{"formula": "beta-Ga2Se3", "sg": "Cc", "case": "neutral Ga vacancy, site 4a at 0 0.09 0, Ga-rich", "xc": "r2SCAN meta-GGA", "unrelaxed formation energy [eV]": 4.47, "change of net moment [μB]": 0.9}
{"formula": "Sr3(BO3)P", "sg": "P6_3/mmc", "case": "neutral missing strontium atom (v_Sr), 4f site at (1/3, 2/3, 0.6), Sr-rich limit", "xc": "r2SCAN meta-GGA", "unrelaxed formation energy [eV]": 6.56}
{"formula": "NiPdSi2", "sg": "P21/m", "case": "neutral Pd vacancy, Pd-rich", "xc": "r2SCAN meta-GGA", "unrelaxed formation energy [eV]": 2.69, "change of net moment [μB]": 0.0}
{"formula": "Na4Si23", "sg": "Pm-3n", "case": "neutral missing sodium atom (v_Na), under Na-rich growth conditions, 2a site at x = 0, y = 0, z = 0", "xc": "r2SCAN meta-GGA", "unrelaxed formation energy [eV]": 0.50}
{"formula": "Ca10Al6Ge9", "sg": "R-3m", "case": "neutral missing calcium atom (v_Ca), Wyck. 18h, x/a = 0.1, y/b = 0.9, z/c = 0.25, Ca-rich chemical potentials", "xc": "r2SCAN meta-GGA", "unrelaxed formation energy [eV]": 2.41, "change of net moment [μB]": 0.0}
{"formula": "Gd5Ru2O12", "sg": "C2/m", "case": "neutral missing oxygen atom (v_O), 4i site at (0.0, 0, 0.69), O-rich conditions", "xc": "r2SCAN meta-GGA", "unrelaxed formation energy [eV]": 4.04, "change of net moment [μB]": 0.0}
{"formula": "Y5PdAl4", "sg": "P4/mmm", "case": "neutral missing yttrium atom (v_Y), under Y-rich growth conditions, 1a site at x = 0, y = 0, z = 0", "xc": "r2SCAN meta-GGA", "unrelaxed formation energy [eV]": 2.18, "change of net moment [μB]": 0.0}
{"formula": "Y6MoO12", "sg": "R-3", "case": "neutral missing yttrium atom (v_Y), yttrium-rich environment", "xc": "r2SCAN meta-GGA", "unrelaxed formation energy [eV]": 15.48, "change of net moment [μB]": 1}
{"formula": "rhombohedral LaAlO3", "case": "neutral missing lanthanum atom (v_La), lanthanum-rich environment", "xc": "r2SCAN meta-GGA", "unrelaxed formation energy [eV]": 14.55}
{"formula": "Pt2Cu5", "sg": "C2/m", "case": "neutral missing platinum atom (v_Pt), platinum-rich environment", "xc": "r2SCAN meta-GGA", "unrelaxed formation energy [eV]": 1.60, "change of net moment [μB]": 0.0}
{"formula": "rutile RuO2", "case": "neutral missing ruthenium atom (v_Ru), ruthenium-rich environment", "xc": "r2SCAN meta-GGA", "unrelaxed formation energy [eV]": 6.00, "change of net moment [μB]": 1.4}
{"formula": "ordered LiTa0.125Nb0.875O3", "sg": "R3", "case": "neutral missing lithium atom (v_Li), 9b site (0.17, 0.83, 0.33), under Li-rich conditions", "xc": "r2SCAN meta-GGA", "unrelaxed formation energy [eV]": 5.93, "change of net moment [μB]": 1}
{"formula": "CuPt-ordered GaAlAs2", "sg": "R3m", "case": "neutral Ga vacancy, Ga-rich", "xc": "r2SCAN meta-GGA", "unrelaxed formation energy [eV]": 4.25}
{"formula": "Ca2Rh5B4", "sg": "Fmmm", "case": "neutral missing calcium atom (v_Ca), calcium-rich environment", "xc": "r2SCAN meta-GGA", "unrelaxed formation energy [eV]": 3.93, "change of net moment [μB]": 0.0}
{"formula": "tetragonal LaNbO4", "case": "neutral missing niobium atom (v_Nb), niobium-rich environment", "xc": "r2SCAN meta-GGA", "remark": "ends as O on Nb's site beside a vacancy of O", "unrelaxed formation energy [eV]": 18.73, "change of net moment [μB]": 1}
{"formula": "SrZn5", "sg": "P6/mmm", "case": "neutral missing zinc atom (v_Zn), under zinc-rich conditions, on the 2c site at fractional coordinates 1/3, 2/3, 0", "xc": "r2SCAN meta-GGA", "unrelaxed formation energy [eV]": 0.90}